First-principles data

Crystal  Case  Functional  Remark  Result
O/Al(111) with 10.9 O atoms nm⁻² adsorbed on the originally clean surface  0.83 nm^2 surface supercell  r2SCAN+rVV10  -  average Bader charge of added O at an fcc hollow site, bonded to 3 Al -1.79 e; average O-Al bond length for added O at an fcc hollow site bonded to 3 Al 1.799 angstrom
initially unpassivated NiAl(110) with bromine adsorbed to an areal density of 17.3 atoms/nm²  0.92 nm^2 surface supercell  r2SCAN+rVV10  a rebuilt layer, which a real surface needn't reach  mean net atomic charge (Bader) of added Br with 1 Al neighbours -0.77 e; d(Br-Al), mean for added Br bonded to 1 Al 2.239 angstrom
rearranged, initially bare monoclinic HfO<sub>2</sub>(001) surface at an adsorbed HCl coverage of 2.8 nm⁻²  1.05 nm^2 surface supercell  r2SCAN+rVV10  -  mean net atomic charge (Bader) of added H with 1 O neighbours 0.63 e; d(H-O), mean for added H bonded to 1 O 0.976 angstrom
initially bare rutile SnO2(110), after adsorbing 0.8 HCl per nm²  1.29 nm² cell  r2SCAN+rVV10  sensitive to the slab's thickness  mean net atomic charge (Bader) of added H with 1 O neighbours 0.62 e; d(H-O), mean for added H bonded to 1 O 0.976 angstrom
AlN(10-10) from a bare start, with 4.3 N per nm² substituted, each by 3 Br  0.93 nm^2 surface supercell  r2SCAN+rVV10  a rebuilt layer, which a real surface needn't reach  mean net atomic charge (Bader) of added Br with 1 Al neighbours -0.78 e; d(Br-Al), mean for added Br bonded to 1 Al 2.253 angstrom
NiO(100) from a bare start, with 2.9 O per nm² substituted, each by 2 Cl  1.38 nm^2 surface supercell  r2SCAN+rVV10  a rebuilt layer, which a real surface needn't reach  mean net atomic charge (Bader) of added Cl with 2 Ni neighbours -0.58 e; d(Cl-Ni), mean for added Cl bonded to 2 Ni 2.308 angstrom
initially bare m-ZrO<sub>2</sub>(-111) after substitution of 5.3 O/nm² by 2 F per O removed  1.33 nm^2 surface supercell  r2SCAN+rVV10  -  mean net atomic charge (Bader) of added F with 2 Zr neighbours -0.75 e; d(F-Zr), mean for added F bonded to 2 Zr 2.171 angstrom
surface formed by adsorbing HF on bare InP(110) at an areal density of 0.7 nm⁻²  1.47 nm^2 surface supercell  r2SCAN+rVV10  -  mean net atomic charge (Bader) of added F with 1 In neighbours -0.75 e; d(F-In), mean for added F bonded to 1 In 1.977 angstrom
initially bare Cu(100), after adsorbing 23.7 H per nm²  1.01 nm² cell  r2SCAN+rVV10  a rebuilt layer, which a real surface needn't reach  mean net atomic charge (Bader) of added H with 3 Cu neighbours -0.31 e; d(H-Cu), mean for added H bonded to 3 Cu 1.714 angstrom
initially clean, siloxane-capped alpha-quartz SiO<sub>2</sub>(0001) after adsorption of 7.0 × 10¹⁴ HBr molecules/cm²  1.44 nm^2 surface supercell  r2SCAN+rVV10  a rebuilt layer, which a real surface needn't reach  mean net atomic charge (Bader) of added H with 1 O neighbours 0.62 e; d(H-O), mean for added H bonded to 1 O 0.984 angstrom
(0001) surface of GaN, three quarters of its topmost gallium atoms capped by OH and the remainder by H<sub>2</sub>O, after exchanging 8.6 OH per square nanometer for fluorine  1.05 nm^2 surface supercell  r2SCAN+rVV10  the polar slab has an unscreened field; the starting surface has a lower form  mean net atomic charge (Bader) of added F with 1 Ga neighbours -0.74 e; d(F-Ga), mean for added F bonded to 1 Ga 1.780 angstrom
chlorine-exchanged hydroxylated α-Al<sub>2</sub>O<sub>3</sub>(0001) (15.3 bridging OH nm⁻², 0.7 nm⁻² of them replaced by Cl)  1.37 nm^2 surface supercell  r2SCAN+rVV10  -  mean net atomic charge (Bader) of added Cl with 1 Al neighbours -0.83 e; d(Cl-Al), mean for added Cl bonded to 1 Al 2.433 angstrom
rearranged model of amorphous InGaZnO<sub>4</sub> with OH termination in which fluorine replaces 0.9 OH groups per square nanometer  1.16 nm^2 surface supercell  r2SCAN+rVV10  one patch of a glass that a learned potential made  mean net atomic charge (Bader) of added F with 1 Ga neighbours -0.77 e; d(F-Ga), mean for added F bonded to 1 Ga 1.787 angstrom
F adsorbed at 15.9 nm⁻² on Ru(0001) bearing a 0.25 ML (2×2) adlayer of hcp-site O  1.01 nm^2 surface supercell  r2SCAN+rVV10  a rebuilt layer, which a real surface needn't reach  mean net atomic charge (Bader) of added F with 2 Ru neighbours -0.58 e; d(F-Ru), mean for added F bonded to 2 Ru 2.042 angstrom
initially unpassivated TiN(100) with bromine adsorbed to an areal density of 2.8 atoms/nm²  0.71 nm^2 surface supercell  r2SCAN+rVV10  -  mean net atomic charge (Bader) of added Br with 1 Ti neighbours -0.62 e; d(Br-Ti), mean for added Br bonded to 1 Ti 2.465 angstrom
hydroxyl-terminated anatase TiO<sub>2</sub>(001) (4.7 μ1-OH nm⁻²) after HCl adsorption at 1.6 nm⁻²  1.28 nm^2 surface supercell  r2SCAN+rVV10  -  mean net atomic charge (Bader) of added Cl with 1 Ti neighbours -0.68 e; d(Cl-Ti), mean for added Cl bonded to 1 Ti 2.419 angstrom
H/Ir(111) with 1.3 H atoms nm⁻² adsorbed on the originally clean surface  0.76 nm^2 surface supercell  r2SCAN+rVV10  -  mean net atomic charge (Bader) of added H with 1 Ir neighbours -0.06 e; d(H-Ir), mean for added H bonded to 1 Ir 1.585 angstrom
a-Si<sub>3</sub>N<sub>4</sub> with mixed NH<sub>2</sub>/NH termination (restructured, HCl uptake of 0.9 molecules nm⁻²)  1.16 nm^2 surface supercell  r2SCAN+rVV10  a rebuilt layer, which a real surface needn't reach; one patch of a glass that a learned potential made  mean net atomic charge (Bader) of added H with 1 N neighbours 0.37 e; d(H-N), mean for added H bonded to 1 N 1.014 angstrom
Si(110), with one H on each top Si atom, after adsorbing 3.2 H per nm²  1.25 nm² cell  r2SCAN+rVV10  a rebuilt layer, which a real surface needn't reach  mean net atomic charge (Bader) of added H with 1 Si neighbours -0.67 e; d(H-Si), mean for added H bonded to 1 Si 1.483 angstrom
initially bare bixbyite Y2O3(111), after adsorbing 0.5 HCl per nm²  1.94 nm² cell  r2SCAN+rVV10  -  mean net atomic charge (Bader) of added Cl with 3 Y neighbours -0.82 e; d(Cl-Y), mean for added Cl bonded to 3 Y 2.934 angstrom
Ge(111):H, one H on each top Ge atom, after substituting I for 7.2 H per nm²  1.25 nm^2 surface supercell  r2SCAN+rVV10  -  mean net atomic charge (Bader) of added I with 1 Ge neighbours -0.28 e; d(I-Ge), mean for added I bonded to 1 Ge 2.518 angstrom
initially bare RuAl(110), after adsorbing 23.9 O per nm²  1.00 nm² cell  r2SCAN+rVV10  a rebuilt layer, which a real surface needn't reach; r2SCAN+rVV10's magnetism here may be an artefact  mean net atomic charge (Bader) of added O with 3 Al neighbours -1.70 e; d(O-Al), mean for added O bonded to 3 Al 1.855 angstrom
H/Ni(110) with 23.6 H atoms nm⁻² adsorbed on the originally clean surface  0.68 nm^2 surface supercell  r2SCAN+rVV10  its electronic state is in doubt  mean net atomic charge (Bader) of added H with 2 Ni neighbours -0.20 e; d(H-Ni), mean for added H bonded to 2 Ni 1.596 angstrom
initially bare Si0.5Ge0.5(100), with buckled dimers (p(2×2)), after adsorbing 6.5 HCl per nm²  1.23 nm^2 surface supercell  r2SCAN+rVV10  a rebuilt layer, which a real surface needn't reach; one random arrangement of the alloy  mean net atomic charge (Bader) of added Cl with 1 Si neighbours -0.77 e; d(Cl-Si), mean for added Cl bonded to 1 Si 2.052 angstrom
initially bare wurtzite ZnO(10-10), after replacing 1.5 O per nm² by 2 Cl each  1.34 nm² cell  r2SCAN+rVV10  -  mean net atomic charge (Bader) of added Cl with 2 Zn neighbours -0.60 e; d(Cl-Zn), mean for added Cl bonded to 2 Zn 2.336 angstrom
initially bare cubic TaN(100), after adsorbing 20.8 F per nm²  0.77 nm² cell  r2SCAN+rVV10  a rebuilt layer, which a real surface needn't reach; r2SCAN+rVV10's magnetism here may be an artefact; the slab may be too thin; the starting surface has a lower form  average Bader charge of added F bonded to 2 Ta, at least one of which lies more than 0.6 Å above it -0.77 e; average F-Ta bond length for added F bonded to 2 Ta (at least one of them more than 0.6 Å above the F) 2.085 angstrom